Calculated properties

[DFT (r2SCAN)] Sr2IrGaN (space group P4/mmm, No. 123): ρ_calc = 6.710 g/cm³, mean nearest-neighbor separation = 2.505 angstrom, a = 5.442 angstrom, lattice constant c = 3.771 angstrom, ⟨dNN⟩ (Ir site, 2-fold coordination) = 1.885 angstrom
[TM] NiCuSn4 (space group P4/mmm, No. 123), applied [110]–[001] shear of +3.6% (remark: doubtful): strain energy per atom = 2.124 meV atom⁻¹